DFT results

harmonic transition-state theory on rev-vdW-DF2 run on the reaction RuCp2* → Ru(cyclo[CCHCHCHCH])(Cp)* + H* on Ru(0001) precovered with 1.9 (Cp) per nm², 1.59 nm² cell (remark: this method missed its lab check on clean surfaces' barriers; any barrier to entering the layer is left out; may be too fast, as any rise to the separated fragments isn't counted) finished: log10 of the reaction probability per collision from the gas (300 °C, if the layer doesn't block it) = 0.0
harmonic transition-state theory on RPBE//rev-vdW-DF2 run on elementary step MoO₂Br₂* → MoOBr₂* + O* on NH-covered Mo(110) with 7.1 preadsorbed NH per nm², simulation cell of 1.12 nm² in the surface plane (remark: the layer has a lower arrangement that the search missed; the layer rearranges into a higher form than its reference, and a lower one may exist; the search may have missed a lower arrangement of the layer; may be too fast, as any rise to the separated fragments isn't counted) finished: log10 of the reaction probability per collision from the gas (300 °C, if the layer doesn't block it) = 0.0